With r2SCAN, we obtain for Zr36IrAl17C18 (Amm2, no. 38) a density of 5.53 g/cm3, a crystal binding energy relative to isolated atoms of 6.44 eV per atom and a Fermi-level density of states of 0.342 per eV per atom.
Calculations on Si2AsH4 (R-3, no. 148) with r2SCAN yield a density of 0.94 g/cm3, an E_hull (compound itself excluded from the hull) of 27 meV per atom and a crystal binding energy relative to isolated atoms of 3.09 eV per atom.
With r²SCAN+rVV10, we obtain for Sc2Mg2Ru (I4/mmm, no. 139) a density of 3.89 g/cm3, an E_hull (compound itself excluded from the hull) of -6 meV per atom, a crystal binding energy relative to isolated atoms of 4.08 eV per atom and a Fermi-level density of states of 0.44 per eV per atom.
Calculations on Hg2CdTeSe2 (Cmc21) with r²SCAN+rVV10 yield a density of 7.20 g/cm3, an E_hull (compound itself excluded from the hull) of 43 meV per atom, a crystal binding energy relative to isolated atoms of 2.12 eV per atom and a Fermi-level density of states of 0.00 per eV per atom.
With r2SCAN, we obtain for BiSc3Ti5O16 (C2/m, no. 12) a density of 4.46 g/cm3, an E_hull (compound itself excluded from the hull) of 50 meV per atom and a crystal binding energy relative to isolated atoms of 6.57 eV per atom.
With r²SCAN+rVV10, we obtain for Ca3GeSe2S2 (P31, no. 144) a density of 3.56 g/cm3, an E_hull (compound itself excluded from the hull) of 39 meV per atom and a crystal binding energy relative to isolated atoms of 4.63 eV per atom.
Calculations on CsPd9Sb4 (I4/mcm, no. 140) (non-spin-polarized) with r2SCAN yield a density of 9.63 g/cm3, a crystal binding energy relative to isolated atoms of 3.78 eV per atom and a Fermi-level density of states of 0.584 per eV per atom.
With r2SCAN, we obtain for SmMgSi (I4/mmm) a density of 4.92 g/cm3, an E_hull (compound itself excluded from the hull) of 26 meV per atom and a Fermi-level density of states of 0.43 per eV per atom.